Computed values

We ran r²SCAN on Ta2N3 [P63/mmc] and found that its density is 10.54 g/cm³, its cohesive energy is 6.80 eV/atom and its states at Fermi level is 0.432 per eV per atom.

We ran r²SCAN on PdInSb [P4/nmm, #129] and found that its density is 8.34 g/cm³, its cohesive energy is 3.37 eV/atom and its states at Fermi level is 0.452 per eV per atom.

We ran vdW-DF3-opt2 on CuI [Pnma] and found that its density is 6.09 g/cm³ and its energy above competing phases is 32 meV/atom. When CuI (F-43m) is measured, the density is 5.62 g/cm³ (288 to 298 K).

When SrCaSeS [R3m, #160] is calculated with r2SCAN+rVV10, the density is 3.74 g/cm³, the energy above competing phases is 30 meV/atom and the cohesive energy is 4.89 eV/atom.